Within DFT (r2SCAN), the (1 0 0) surface of Mg2Cd2HgTeSe4 (No. 5) (14.5 Å thick layer) is found to have an average nearest-neighbor distance ⟨d_NN⟩ of 2.548 Å and a distance between the top and bottom atomic planes of the slab of 14.32 Å.

The (1 1 1) surface of Cu (8.3 Å thick layer) was studied in DFT (PBEsol), where its average nearest-neighbor distance ⟨d_NN⟩ equals 2.498 Å, its distance between the top and bottom atomic planes of the slab equals 6.100 Å and its shortest nearest-neighbor distance equals 2.498 Å.

Within DFT (LDA), the (1 1 0) surface of anatase-type ZrO2 (7.0 Å thick layer) is found to have an average nearest-neighbor distance ⟨d_NN⟩ of 1.969 Å, a distance between the top and bottom atomic planes of the slab of 5.766 Å and a shortest nearest-neighbor distance of 1.906 Å.

The (11-20) surface of CdZnSSe (No. 156) (8.2 Å thick layer) was studied in DFT (PBE), where its average nearest-neighbor distance ⟨d_NN⟩ equals 2.397 Å, its distance between the top and bottom atomic planes of the slab equals 6.577 Å and its shortest nearest-neighbor distance equals 2.270 Å.

Within DFT (PBEsol), the (0 0 1) surface of D1a MoNi4 (7.0 Å thick layer) is found to have an average nearest-neighbor distance ⟨d_NN⟩ of 2.423 Å, a distance between the top and bottom atomic planes of the slab of 5.157 Å and a shortest nearest-neighbor distance of 2.420 Å.

The (1 0 0) surface of Ru2Cu3Al5 (No. 12) (6.1 Å thick layer) was studied in DFT (PBEsol), where its average nearest-neighbor distance ⟨d_NN⟩ equals 2.459 Å, its distance between the top and bottom atomic planes of the slab equals 4.921 Å and its shortest nearest-neighbor distance equals 2.352 Å.

Within DFT (PBEsol), the (1 1 1) surface of vacancy-ordered double perovskite Cs2SnCl6 (6.0 Å thick layer) is found to have an average nearest-neighbor distance ⟨d_NN⟩ of 2.691 Å, a distance between the top and bottom atomic planes of the slab of 2.816 Å and a shortest nearest-neighbor distance of 2.454 Å.

Within DFT (r2SCAN), the (001) surface of Na4ZnCdS4 (I222) (16.3 Å film) is found to have an average nearest-neighbor distance ⟨d_NN⟩ of 2.549 Å, a distance between the top and bottom atomic planes of the slab of 13.78 Å and a shortest nearest-neighbor distance of 2.376 Å.

The (1 1 1) surface of cuprite Cu2O (7.3 Å thick layer) was studied in DFT (PBEsol), where its average nearest-neighbor distance ⟨d_NN⟩ equals 1.830 Å, its distance between the top and bottom atomic planes of the slab equals 6.177 Å and its shortest nearest-neighbor distance equals 1.813 Å.

Within PBE+D3(BJ), a 2D sheet of InS (No. 194) (number of layers: 3) is found to have an average nearest-neighbor distance ⟨d_NN⟩ of 2.535 Å, a separation of the outermost nuclei along the surface normal of 21.35 Å and a mean layer spacing of 8.084 Å.

The (0 0 1) surface of CoCu (No. 10) (14.2 Å thick layer) was studied in DFT (PBEsol), where its average nearest-neighbor distance ⟨d_NN⟩ equals 2.411 Å, its distance between the top and bottom atomic planes of the slab equals 12.30 Å and its shortest nearest-neighbor distance equals 2.364 Å.

Within DFT (r2SCAN), the (11-20) surface of In3Ga2As3Sb2 (No. 160) (6.5 Å thick layer) is found to have an average nearest-neighbor distance ⟨d_NN⟩ of 2.586 Å, a distance between the top and bottom atomic planes of the slab of 5.287 Å and a shortest nearest-neighbor distance of 2.417 Å.

The (1 0 0) surface of rutile SnO2 (No. 136) (4.8 Å thick layer) was studied in DFT (PBEsol), where its average nearest-neighbor distance ⟨d_NN⟩ equals 2.015 Å, its distance between the top and bottom atomic planes of the slab equals 4.456 Å and its shortest nearest-neighbor distance equals 2.009 Å.

The (0 1 0) surface of TaNbCN (No. 8) (4.5 Å thick layer) was studied in DFT (PBE), where its average nearest-neighbor distance ⟨d_NN⟩ equals 2.098 Å, its distance between the top and bottom atomic planes of the slab equals 2.824 Å and its shortest nearest-neighbor distance equals 2.019 Å.

The (1 0 0) surface of YNi2Si2 (No. 139) (5.9 Å thick layer) was studied in DFT (PBEsol), where its average nearest-neighbor distance ⟨d_NN⟩ equals 2.369 Å, its distance between the top and bottom atomic planes of the slab equals 4.129 Å and its shortest nearest-neighbor distance equals 2.190 Å.

Within DFT (r2SCAN), the (0 0 1) surface of wolframite-type InTaO4 (5.2 Å thick layer) is found to have an average nearest-neighbor distance ⟨d_NN⟩ of 1.910 Å, a distance between the top and bottom atomic planes of the slab of 4.286 Å and a shortest nearest-neighbor distance of 1.818 Å.

Within DFT (PBE), a 2D sheet of V3ReS8 is found to have an average nearest-neighbor distance ⟨d_NN⟩ of 2.351 Å, a separation of the outermost nuclei along the surface normal of 3.034 Å, a lattice parameter a of 6.314 Å and a V–neighbour distance averaged over the 6 closest atoms of 2.353 Å.

Within DFT (PBEsol), the (010) surface of Ge2BiSbTe5 (Cm) (6.0 Å film) is found to have an average nearest-neighbor distance ⟨d_NN⟩ of 2.783 Å, a distance between the top and bottom atomic planes of the slab of 3.547 Å and a shortest nearest-neighbor distance of 2.703 Å.

The (0 0 1) surface of HfVO4 (No. 4) (5.0 Å thick layer) was studied in DFT (PBEsol), where its average nearest-neighbor distance ⟨d_NN⟩ equals 1.929 Å, its distance between the top and bottom atomic planes of the slab equals 4.346 Å and its shortest nearest-neighbor distance equals 1.892 Å.

Within DFT (PBE), the (0 0 1) surface of C54 TiSi2 (No. 70) (8.6 Å thick layer) is found to have an average nearest-neighbor distance ⟨d_NN⟩ of 2.514 Å, a distance between the top and bottom atomic planes of the slab of 6.439 Å and a shortest nearest-neighbor distance of 2.486 Å.

Within DFT (PBEsol), the (1 0 0) surface of LiZnPS4 (No. 82) (14.3 Å thick layer) is found to have an average nearest-neighbor distance ⟨d_NN⟩ of 2.128 Å, a distance between the top and bottom atomic planes of the slab of 14.10 Å and a shortest nearest-neighbor distance of 1.972 Å.

Within DFT (PBE), the (1 0 0) surface of ordered CoGe0.5Si0.5 (No. 12) (11.6 Å thick layer) is found to have an average nearest-neighbor distance ⟨d_NN⟩ of 2.324 Å, a distance between the top and bottom atomic planes of the slab of 10.14 Å and a shortest nearest-neighbor distance of 2.260 Å.

Within PBE+D3(BJ), a sheet of Sn3S4Se2 (Cm) (2 layers) is found to have an average nearest-neighbor distance ⟨d_NN⟩ of 2.614 Å, a separation of the outermost nuclei along the surface normal of 9.031 Å and a mean layer spacing of 5.907 Å.

Within DFT (PBEsol), the (1 1 0) surface of Heusler Co2ZnGe (6.0 Å thick layer) is found to have an average nearest-neighbor distance ⟨d_NN⟩ of 2.409 Å, a distance between the top and bottom atomic planes of the slab of 4.548 Å and a shortest nearest-neighbor distance of 2.358 Å.